Compound  Symmetry  System  Functional  Calculated band gap E_g [eV]
inverse spinel MgFe2O4  Imma, #74  geometry optimized at the r²SCAN+U level  r²SCAN0  4.20